Calculated properties

WMgP2 (space group P6_3/mmc) / r²SCAN / ρ: 6.92 g/cc / decomposition energy (negative if stable): 84 meV atom⁻¹ / cohesive energy (E_coh): 4.62 eV atom⁻¹
Sc2MgTe4 (space group Fd-3m) / r²SCAN / ΔE_f: -1.33 eV atom⁻¹
Mg2VN3 (space group Cc) / r²SCAN / static dielectric constant ε_0: 14.5
ThTe3 (space group Cmcm) / rev-vdW-DF2 / average volume per atom: 31.7 Å³/atom
LiBH3 (space group C2/c) / r²SCAN / average volume per atom: 7.3 Å³/atom
CsLiWO4 (space group I-4) / r²SCAN / static dielectric constant ε_0: 5.5
PtPd3Sr2 (space group R-3m) / r²SCAN / ΔE_f: -0.74 eV atom⁻¹
ZnBeF4 (zinc fluoroberyllate) (space group Cmcm) / r²SCAN / ΔE_f: -3.01 eV atom⁻¹
AlBeIrLi (space group F-43m) / r²SCAN / net magnetization: 0.00 μ_B/atom
AgCu2Ti6 (space group I4/mmm), element: Cu / r²SCAN+rVV10 / electric field gradient V_zz at the Cu site: -4.21 10²¹ V/m² / η_Q(Cu): 0.00 / C_Q(⁶³Cu): 22.41 MHz / ν_NQR(⁶³Cu): 11.20 MHz
tetragonal silver(I) iodide (space group P4/nmm) / HSE06 / theoretical E_gap: 2.38 eV [lab value: AgI (cubic): band gap 2.8 eV]
RaH2 (space group P4/nmm) / r²SCAN / net magnetization: 0.00 μ_B/atom
BeGe2F6 (space group C2) / r²SCAN / electronic dielectric constant: 2.54
SnPt3Mg3Sb2 (space group Imm2) / r²SCAN, for the best-conducting or the mean polarisation / energy ħω_pl of the lowest plasma resonance (highest-conductivity or mean polarisation): 2.40 eV
CdNaAs (space group Pnma) / HSE06 / theoretical lowest direct bandgap: 0.19 eV / ρ: 5.09 g/cc / decomposition energy (negative if stable): -92 meV atom⁻¹
Cu2BaSeS (space group I4mm) / r²SCAN / net magnetization: 0.00 μ_B/atom
Zr2Cu (space group I4/mcm) / PBEsol with the coupling to phonons / γ: 29.18 mJ/(mol K²)
Zn3NiMg2 (space group P6_3/mmc) / r²SCAN / photon-energy span of the hyperbolic band: 0.00 eV / metric chroma (C*): 2 / lightness index L*: 86 / CIELAB a*: 2 / CIELAB b*: 1 / smallest principal plasma frequency ħω_p: 4.29 eV
GaCsSiO4 (space group Pna2_1) / r²SCAN / electronic dielectric constant: 2.64 / wavenumber of the lowest optical phonon at the Γ point: -21 cm⁻¹ / highest Γ-point phonon frequency including LO–TO splitting: 1121 cm⁻¹
SrMo2N2 (space group P-3m1) / isotropic Eliashberg theory in PBEsol / superconducting critical temperature T_c from the isotropic Eliashberg equations: 0.3 K
GaLa3N (space group R-3c) / r²SCAN / electrical resistivity at 300 K: 64.2 micro-ohm cm
BaSi4 (space group I4/mmm) / PBEsol / ΔE_f: -0.20 eV atom⁻¹
Sn2ZnIr2Ti2 (space group R3m) / r²SCAN with independent particles and HSE06's gap / maximum theoretical power conversion efficiency (PCE) of a solar absorber layer 30 nm thick: 16.8 %
LiSrSb (space group Pnma) / a calculation of effective masses (r²SCAN on HSE06+D3's structure, without spin-orbit coupling) / m_h* along the lightest direction: 0.18 m0 / maximum eigenvalue of the hole effective-mass tensor: 0.75 m0 / VB1–VB2 splitting at the VBM: 0.15 eV / minimum energy separation to the next conduction band for states near the CBM: 0.45 eV / minimum splitting between the top two valence bands near the VBM: 0.08 eV / direction-averaged effective mass of electrons or holes, whichever is heavier (r2SCAN): 0.45 m0